First-principles data

BaPd$_2$Al$_3$ (space group No. 191) | DFT (PBEsol) | heat of formation -0.6 eV atom⁻¹